Computed values

compound & method & remark & Em of the substitutional Al–Cu vacancy pair [eV] \\
\hline
bulk diffusion of Al in Cu & RPBE & the same calculation in r2SCAN missed its lab check & 0.65 \\